Computed values

compound & space group & system & measured & method & result \\
\hline
LiS2Sc & P6_3mc & - & - & r2SCAN+rVV10 & incompressibility 57 GPa \\
ZnGa2GeAs4 & I-4 & - & - & r2SCAN+rVV10 & incompressibility 74 GPa \\
CuGa2Nb2Zn3 & Fmmm & - & - & r2SCAN & G 87 GPa; modulus of elasticity in tension 217 GPa \\
24R-SiC & R3m & - & SiC (phase not stated): shear modulus = 169 GPa (296 K, listed among synthetic fibers); SiC (α (6H), P63mc): Young's modulus = 450 GPa & r2SCAN & G 203 GPa; modulus of elasticity in tension 469 GPa \\
HgTe8Tl4Zn5 & C2 & - & - & r2SCAN & density 7.24 g/cm³; ΔE vs. competing phases 43 meV atom⁻¹; cohesive energy 2.32 eV atom⁻¹ \\
2H-CrS2 & P63/mmc & - & - & HSE06+D3 & maximum local magnetic moment 2.02 μB; net magnetization 0.00 T \\
LaBO3 & Pmma & - & - & r2SCAN & net spin moment 0.00 μB per atom \\
L12 Cu3Al & Pm-3m & - & - & r2SCAN & net spin moment 0.00 μB per atom \\
LiMgN12Sc6Zr4 & Fmm2 & - & - & r2SCAN & density 5.03 g/cm³; ΔE vs. competing phases 15 meV atom⁻¹; cohesive energy 6.44 eV atom⁻¹; DOS at E_F 0.09 per eV per atom \\
N5Ti3 & P4/nmm & - & - & r2SCAN & highest Γ-point phonon frequency without LO–TO splitting 2288 cm⁻¹; frequency of the lowest-lying optical mode 69 cm⁻¹; RMS phonon frequency 589 cm⁻¹ \\
Mg7NiO8 & P4/nmm & - & - & r2SCAN+U & volume 9.3 Å^3/atom \\
rock-salt LaAs & Fm-3m & - & cohesive energy = 1039 kJ/mol (heats of formation) & r2SCAN+rVV10 & density 6.03 g/cm³; ΔE vs. competing phases -270 meV atom⁻¹; cohesive energy 5.48 eV atom⁻¹; DOS at E_F 0.02 per eV per atom \\
Be2SnP2Se & I-4m2 & - & - & r2SCAN & optical dielectric constant calculated with r2SCAN 8.07 \\
PaRu2Y2 & C2/c & - & - & r2SCAN & r2SCAN superconducting gap anisotropy on the Fermi surface 37 %; ξ_clean 9 nm; intrinsic London penetration depth calculated with r²SCAN 148 nm; twice the first moment of the Eliashberg function α²F(ω) in r2SCAN 191 meV²; logarithmic average phonon frequency ω_log in r2SCAN 9.5 meV \\
tolbachite (Cl2Cu) & C2/m & - & - & r2SCAN & highest Γ-point phonon frequency without LO–TO splitting 312 cm⁻¹; ratio of strongest-line to total infrared intensity (I_max/I_tot) 68 %; IR intensity of the strongest mode 170 km/mol per formula unit; total integrated infrared absorption intensity per unit volume 3.68 km/mol per Å³; frequency ω of the phonon with the highest infrared intensity 282 cm⁻¹ \\
BiRh3Sn2 & P6/mmm & - & - & r2SCAN & volume 19.9 Å^3/atom \\
Ti4RuOs3 & Im-3m & - & - & r2SCAN & incompressibility 255 GPa \\
beta-In2Se3 & R-3m & - & - & TASK & calculated offset of the lowest direct gap above the band gap from the TASK meta-GGA 0.06 eV \\
K3NaS6Sn4 & Cm & - & - & r2SCAN+rVV10 & net spin moment 0.00 μB per atom \\
BaHfSbScSe6 & Pc & - & - & HSEsol & electronic dielectric constant 8.89; lowest optical phonon frequency ω_opt(Γ) 35 cm⁻¹; highest phonon frequency at Γ with the non-analytical term correction 279 cm⁻¹ \\
KNa3Si8 & P6/mmm & - & - & r2SCAN & volume 22.5 Å^3/atom \\
6H-AsGa & P6_3mc & - & - & r2SCAN+rVV10 & net spin moment 0.00 μB per atom \\
InSb2Se4Te2Tl3 & P2/m & - & - & HSE06 & calculated E_g (direct) 0.74 eV \\
Hf3Se4 & P63/mmc & - & - & r2SCAN+rVV10 & net spin moment 0.00 μB per atom \\
AlNiSi & F-43m & - & - & anisotropic Eliashberg theory in PBEsol & anisotropic Eliashberg T_c 0.1 K \\
Bi2Cs2MoO12V2 & Cc & - & - & r2SCAN & incompressibility 33 GPa \\
Ga2TeSe2 & Pmmn & (001) surface & - & r2SCAN+rVV10 & ionization energy 4.28 eV \\
CeCuS2 & P2_1/c & - & - & r2SCAN & heat of formation -1.64 eV atom⁻¹ \\
Na3NbO4 & I-43m & - & - & r2SCAN & G 52 GPa; modulus of elasticity in tension 126 GPa \\
Al2Au3CuGa2Te8 & P2/m & - & - & HSE06 & calculated E_g (direct) 1.27 eV \\
B2BeO4 & R-3 & - & - & B3LYP & calculated E_g (direct) 9.89 eV; density 3.14 g/cm³; ΔE vs. competing phases 29 meV atom⁻¹ \\
AlB3CaO7 & Cmme & - & - & r2SCAN & lattice thermal conductivity along the most conductive direction at 300 K (BTE, r2SCAN) 10.96 W/m·K \\